When alpha-PbF2 (space group Pnma) is calculated with HSE06 with spin-orbit coupling, the minimum direct gap minus fundamental gap from HSE06 with spin-orbit coupling is 0.29 eV and the SOC-induced band gap narrowing (HSE06) is 0.37 eV.
We ran HSE06 with spin-orbit coupling on orthorhombic GePdSe (space group #29) and found that its minimum direct gap minus fundamental gap from HSE06 with spin-orbit coupling is 0.52 eV and its SOC-induced band gap narrowing (HSE06) is 0.03 eV.
When huntite-type YGa3(BO3)4 (space group R32) is calculated with HSE06 with spin-orbit coupling, the minimum direct gap minus fundamental gap from HSE06 with spin-orbit coupling is 0.25 eV and the SOC-induced band gap narrowing (HSE06) is 0.00 eV.
When monoclinic B2Be2HO7Y (space group #5) is calculated with HSE06 with spin-orbit coupling, the minimum direct gap minus fundamental gap from HSE06 with spin-orbit coupling is 0.00 eV and the SOC-induced band gap narrowing (HSE06) is 0.00 eV.
When wurtzite InSb is calculated with HSE06 with spin-orbit coupling, the minimum direct gap minus fundamental gap from HSE06 with spin-orbit coupling is 0.00 eV and the SOC-induced band gap narrowing (HSE06) is 0.26 eV.
We ran HSE06 with spin-orbit coupling on tetragonal BrCuTe (space group #91) and found that its minimum direct gap minus fundamental gap from HSE06 with spin-orbit coupling is 0.05 eV and its SOC-induced band gap narrowing (HSE06) is 0.20 eV.
When Tl2O (space group R-3m) is calculated with HSE06 with spin-orbit coupling, the minimum direct gap minus fundamental gap from HSE06 with spin-orbit coupling is 0.00 eV and the SOC-induced band gap narrowing (HSE06) is 0.10 eV.